Computed values

We ran r2SCAN+rVV10 on Li2BeF4 (dilithium tetrafluoroberyllate) (Fd-3m) and found that its net moment is 0.00 μB per atom.
We ran r2SCAN meta-GGA on Cu2MgSiTeSe3 (Cm) and found that its net moment is 0.00 μB per atom.